Compound  Symmetry  Case  Method  Remark  Result
polar orthorhombic ZrO2 (space group 29) with cation-site Lu at 6.25% and compensating O vacancies on 1.56% of the O sublattice  -  (001) film, -2% biaxial strain, Zr30Lu2O63 SQS cell, homogeneous polarization switching via the tetragonal phase  r²SCAN+rVV10  -  volume per cation site (TS) 33.20 Å³; theoretical energy gap (at the transition state) 4.08 eV
Nb2N  P-31m  Bi on Nb's site  DFT-r2SCAN  not checked against measurements  solution energy of Bi relative to bulk Bi and bulk Nb 4.90 eV
a single Hf adatom on Au(111)  -  -  r²SCAN+rVV10  this method missed its lab check on barriers; the adatom is metastable, as it's lower once it enters or rearranges the surface  lowest-barrier direction's hop activation energy 0.084 eV; Ea (exchange mechanism, adatom with surface atom) 0.230 eV
the gas-phase abstraction Sn(CH3)4 + H → Sn(CH2)(CH3)3 + H2  -  -  ωB97X-D3(BJ)  -  Hirshfeld charge q(Sn) in the first product 0.51 e; interatomic distance for the second product's new H-H bond 0.76 Å; Mayer bond order between the two newly bonded H atoms of the second product 1.00
ordered AlSb0.75As0.25  P-43m  Se dopant on a Sb site, alloy with an ordered atomic arrangement  r²SCAN+rVV10 with HSE06 band edges  this method missed its lab check  q_max (stable charge states) 1 e; lower limit of the stable charge states 0.00 e
θ-alumina  -  Ga dopant on an Al site neighboring an Al monovacancy, charge -2, spin 1/2, on the Al site with 4 O at a mean 1.77 Å and the Al site with 4 O at a mean 1.77 Å, about C1 symmetry, nucleus: O with 2 Al at 1.89 to 1.90 Å, with the most spin  r²SCAN on HSE06 geometries  in a test radical the isotropic part was over 25% off the all-electron value  ¹⁷O isotropic hyperfine coupling constant -102 MHz; axial component of the ¹⁷O hyperfine tensor, (A∥ − A_iso)/2 -129 MHz
a Si dangling bond (backed by three C) with N in place of the Si near the interface of Al2O3 on 4H-SiC(0001)  -  0.9 Å into the 4H-SiC from interface 1, the Si face, (0001), of 4H-SiC against Al2O3  TASK  one site in one model; the same calculation in HSE06 missed its lab check  ε(+1/0) − E_VBM, 4H-SiC 0.48 eV; ε(0/-1) − E_VBM, 4H-SiC 2.65 eV; ε(-1/-2) − E_VBM, 4H-SiC 2.94 eV
anatase-phase TiO2 (space group I41/amd) with 3.12% of the O atoms replaced by F (1.8×10²¹ cm⁻³)  -  periodically doped with neutral impurities, r2SCAN cell parameters from before doping, excluding SOC  TASK on r²SCAN geometries  not checked against measurements  Ev(doped) − Ev(undoped) for the lowest sublevel of the split edge -0.137 eV; spectral weight carried by the lowest component of the split valence band maximum 22 %; valence band edge shift due to doping (second split component from the bottom) -0.067 eV; spectral weight of the second-lowest VBM-derived level 67 %
the transition state of the gas-phase ligand exchange WF6 + Ga(CH3)3 → W(CH3)F5 + Ga(CH3)2F  -  singlet path  ωB97X-V  -  imaginary frequency magnitude 110 cm^-1; Hirshfeld fragment charge (first reactant) 0.02 e
net deposition reaction Co(CO)4 (g) + 6 SiH2I2 (g) -> CoSi2 (s) + 4 SiHI3 (g) + 4 CO (g) + 4 H2 (g)  -  -  optB88-vdW//rev-vdW-DF2  this method missed its lab check, putting depositions too far uphill  ZPE-uncorrected reaction energy (electronic energies only) 0.77 eV; thermodynamic driving force as ΔG of reaction at 200 °C, each gas at 1 bar -2.09 eV; thermodynamic driving force as ΔG of reaction at 300 °C, each gas at 1 bar -2.62 eV; thermodynamic driving force as ΔG of reaction at 400 °C, each gas at 1 bar -3.15 eV
Nb-substituted IrSi(011) (Si-terminated, one Si → Nb, site depth 4.5 Å)  -  axes chosen so that b < a < c  BEEF-vdW on rescaled rev-vdW-DF2 geometries  the same calculation in rev-vdW-DF2 missed its lab check on pure metals; a whole plane shifted sideways, so it may depend on the slab's size  E_f(Nb_Si) with respect to solid Nb and Si 1.27 eV
am-Ga2O3  -  O atom (bonded to 3 Ga; 3.57 Å from the defect) at an O vacancy (charge +2; the missing O was bonded to 3 Ga; nearest metals Ga at 1.6 Å, Ga at 2.5 Å, Ga at 2.7 Å, Ga at 3.2 Å and Ga at 3.3 Å)  LAK on r²SCAN geometries  such values missed their lab check; a learned potential made the glass  oxygen-17 quadrupolar coupling C_Q 6.29 MHz
H_i defect in amorphous In-Sn oxide, cation ratio In:Sn = 5:1  -  structure 6, 155 atoms per cell  HSE06 (relaxed in HSE06)  a learned potential made the glass; the activation energy is too high, to judge by measurements on In-Ga-Zn oxides  long-range diffusion barrier relative to the most stable site, q = +1 1.26 eV
S_O near the a-HfO2/monolayer WS2 interface  -  a-HfO2 side, 3.0 Å from interface 1, site with 3 Hf nearest neighbors  r²SCAN+rVV10  one site in one model; includes a wider rearrangement of the stack; not converged with the cell's size; the same calculation in HSE06 missed its lab check  U_eff (q = +3) -1.47 eV; U_eff (q = +2) 1.55 eV; U_eff (q = +1) -1.83 eV
nickel disilicide  Fm-3m  F in an interstitial position, ground-state configuration, F adjacent to 8 Si and 6 Ni, F2 gas as the F reservoir  DFT-r2SCAN  not checked against measurements  solution energy without ZPE correction -0.30 eV; ZPE-corrected solution energy -0.29 eV
WCl5 adsorbed on the Cl-precovered (6.4 nm⁻²), Si-terminated (112) surface of tetragonal WSi2  -  cell cross-section 1.24 nm^2  RPBE//rev-vdW-DF2  the same calculation in rev-vdW-DF2 missed its lab check on clean surfaces; the surface itself rearranges; the layer has a lower arrangement that the search missed; may include a further rebuilding of the surface  adsorption energy, with more negative values meaning stronger binding 0.46 eV
amorphous InGaZnO4  -  one Kr atom, at one cell's bottleneck, in a ring of 3 In, 3 Zn and 6 O atoms, centred 2.04 Å from the nearest atom of the undisturbed glass, closest contact Kr to O 2.64 Å  transition-state theory on r²SCAN+rVV10  not checked against measurements; a learned potential made the glass; bonds of the glass change; a lower path may be missing; uncertain by an order of magnitude or more; a real film may be far more permeable  log_10 of the 25 °C dilute-gas permeability through that cell, expressed in mol s⁻¹ m⁻¹ Pa⁻¹ -94.6; log_10 of the 200 °C dilute-gas permeability through that cell, expressed in mol s⁻¹ m⁻¹ Pa⁻¹ -65.0; log_10 of the 400 °C dilute-gas permeability through that cell, expressed in mol s⁻¹ m⁻¹ Pa⁻¹ -50.0
rock-salt magnesium oxide  -  Al dopant on a Mg site neighboring a B dopant on a Mg site, charge +1, Cs symmetry, local vibrational mode: the 3rd highest of 3  RPBE at r²SCAN's lattice  its lab check passed, but had no case like this  harmonic vibrational wavenumber 766 cm^-1
the reaction MoCl4* → MoCl3* + Cl* on Mo(110) precovered with 7.1 NH per nm²  -  1.12 nm² cell  harmonic transition-state theory on RPBE//rev-vdW-DF2  the layer rearranges into a higher form than its reference, and a lower one may exist; it may split as it lands; the layer has a lower arrangement that the search missed; the search may have missed a lower arrangement of the layer; may be too fast, as any rise to the separated fragments isn't counted  log₁₀ of the forward rate constant kf (s⁻¹) at 200 °C 9.6; log₁₀ of the forward rate constant kf (s⁻¹) at 300 °C 10.2; log₁₀ of the forward rate constant kf (s⁻¹) at 400 °C 10.5
reaction BH3* + F* → BH2* + HF* on Rh(111) precovered with 11.9 F per nm²  -  cell cross-section 1.01 nm^2  RPBE//rev-vdW-DF2  only an estimate, as no saddle converged  ΔE‡ from the separately adsorbed reactants 0.35 eV
cubic yttrium oxide  Ia-3  F dopant on an O site neighboring a Zr dopant on an Y site, charge +1, spin 1/2, on the Y site with 6 O at a mean 2.28 Å, about C1 symmetry, nucleus: Zr with 5 O at 2.06 to 2.25 Å, part of the defect and with the most spin  DD-PBE0 on HSE06 geometries  -  spin density integrated over the atom's Voronoi cell 0.470 electrons
amorphous multicomponent oxide with In, Ga and Zn cations in a mole ratio of 3:1:2  -  hydroxyl's O at interstitial H (charge +1)  LAK on r²SCAN geometries  such values missed their lab check; a learned potential made the glass; some sites aren't minima in HSE06; some sites include a lasting rearrangement of the glass  mean magnitude of the ¹⁷O quadrupolar coupling constant C_Q over 29 sites 5.66 MHz; smallest absolute ¹⁷O NQCC (C_Q) of 29 oxygen sites 2.82 MHz; largest absolute ¹⁷O quadrupole coupling constant C_Q among 29 sites 7.15 MHz; site-to-site variation in the absolute ¹⁷O quadrupole coupling constant C_Q (1σ, 29 sites) 0.96 MHz; ¹⁷O C_Q magnitude (mean of the 9 sites with 2 In and 1 Zn neighbors) 5.60 MHz
Al at the coincidence interface of Ir(111) with Al-terminated α-Al2O3(0001)  -  0.77 nm² of interface per solute atom, surface cell ratio 3:1, relative rotation 30°, residual Al2O3 strain -1.1% / -1.1%  RPBE  the same calculation in r2SCAN missed its lab check; an idealized interface, with no sites tried inside the Al2O3; the cell's two interfaces act on each other across the thin layer  Rice-Wang strengthening energy per solute atom (positive = strengthening, negative = embrittling), solute remaining on the Ir surface 0.60 eV
gas-phase abstraction Pt(CH3)2(cod) + NH2 → Pt(CH2)(CH3)(cod) + NH3  -  cod: 1,5-cyclooctadiene  r²SCAN-D4//ωB97X-D3(BJ)  the same calculation in ωB97M-V missed its lab check on transition metals' reaction enthalpies  heat of reaction ΔH at 298 K -46.4 kJ/mol
H-terminated Si(110) (apart from the reaction site)  -  band of the rock of CH3 bonded to Ge (2 modes per cell) at the reacting site before the step CH3* + H* → CH4(g) (at two bonded surface atoms (Ge-CH3 and Ge-H)), supercell cross-section 1.3 nm²  DFT-PBEsol  not checked against measurements; rough, from few k-points  IR intensity per cell summed over both in-plane directions 220 km/mol
Pt2Al3  P-3m1  isolated [0001] nanowire with a diameter of 0.62 nm, made, Al6Pt4 per period, 10 atoms in total  DFT-r2SCAN  -  N(EF) (with broadening, EF within the gap) 0.0271 states/(eV atom)
Mo2C  Pbcn  Li on Mo's site, rich limits set by the pure elements or spontaneous vacancies, ignoring other compounds  PBEsol on r²SCAN geometries  not checked against measurements  dissolution energy of Li from bulk Li (Mo-rich) 0.91 eV; dissolution energy of Li from bulk Li (C-rich) 0.61 eV
A-lanthanum oxide  -  Hf dopant on a La site neighboring a La monovacancy, charge +1, spin 1/2, about C1 symmetry, nucleus: Hf with 6 O at 2.09 to 2.17 Å, part of the defect, 3.99 Å from the atom with the most spin  r²SCAN on HSE06 geometries  a lower, rearranged state exists; the isotropic part lacks core polarization  isotropic component of the ¹⁷⁷Hf hyperfine tensor -0.53 MHz; ¹⁷⁷Hf anisotropic hyperfine parameter b (A∥ = a + 2b) 0.03 MHz
4H-SiC  P63mc  vanadium (V, which isn't a vacancy) on Si's site next to interstitial H, on the hexagonal site of Si, net spin 2 μB at charge 0 and 1 μB at charge -1, in a metastable form at charge 0  DFT-HSE06  a lower electronic state was found; such values missed their lab check  energy released on relaxing charge state 0 from the equilibrium geometry of charge state -1 to its own 1.69 eV; energy released on relaxing charge state -1 from the equilibrium geometry of charge state 0 to its own 1.45 eV
amorphous SiO2 of low density  -  reaction Si-O + NH3 → Si-NH2 + H-O of one molecule with one Si-O bond, at one 1.63 Å bond picked as typical, with the attacked Si bonded to 4 O, and the leaving O to 2 Si at an angle of 136° to the bond  transition-state theory on r²SCAN+rVV10  not checked against measurements; the glass is a bond-switching model; may be several orders of magnitude too high; no tunnelling or back reaction  common logarithm of the rate constant in s⁻¹ at T = 25 °C, given a molecule neighboring the bond -15.1; reaction rate per bond at 25 °C in equilibrium with a gas reservoir at 1 bar (log10 of the value in s⁻¹) -24.1
Ga vacancy near the interface between Al2SiO5 and GaN(0001)  -  in GaN, 6.1 Å from interface 1 (GaN (0001), Ga face, against Al2SiO5), 4 N neighbours  DFT-r2SCAN  one site in one model; the defect moves or rebonds away from this site; a broken-symmetry spin state; the same calculation in HSE06 missed its lab check  U_eff (q = +1) -0.51 eV
near-interface V_Al in a pseudomorphic Al0.25Ga0.75N/GaN(0001) heterostructure  -  6.1 Å into the Al0.25Ga0.75N from interface 2, the N face, (000-1), of GaN against Al0.25Ga0.75N, at a site bonded to 4 N, Fermi level at the VBM of GaN, against fcc Al  DFT-HSE06  one site in one model; the defect moves or rebonds away from this site; a hybrid's energy for a metal is a doubtful reference; not checked against measurements  E_form(q = +4) 7.26 eV; E_form(q = +3) 7.22 eV; E_form(q = +2) 8.09 eV